crystal  case  theory  remark  result
bare monoclinic HfO2(001)  F atom (bonded to 2 Hf of the surface; F-surface Hf 2.06 to 2.16 Å) of reacted ClF3 (split into ClF (on O) and 2 × F (on Hf)), coverage 0.95 per nm²  PBEsol ΔSCF on r2SCAN+rVV10 geometries  its lab check passed, but had no case like this; the surface is metastable, as it has a lower form; other products may be lower  F 1s BE (vs. E_vac of the adsorbate-free surface, one-point calibration to experiment) 690.45 eV
Ru(0001) slab with H adatoms in threefold fcc sites at full monolayer coverage  F atom (bonded to C; one of 3 alike) of intact adsorbed CF3, coverage 0.99 per nm²  r2SCAN ΔSCF on r2SCAN+rVV10 geometries  its lab check passed, but had no case like this; at best metastable, as a reacted form is lower  F 1s BE (vs. E_F, one-point calibration to experiment) 685.97 eV
bare (0001) face of beta-Si3N4  F atom (bonded to N; one of 3 alike) of intact adsorbed NF3, coverage 0.67 per nm²  HSE06 ΔSCF on r2SCAN+rVV10 geometries  its lab check passed, but had no case like this; the surface is metastable, as it has a lower form; at best metastable, as a reacted form is lower; less sure, as electrons probably drifted into a level that the hole pulls down  F 1s BE (vs. E_vac of the adsorbate-free surface, one-point calibration to experiment) 694.36 eV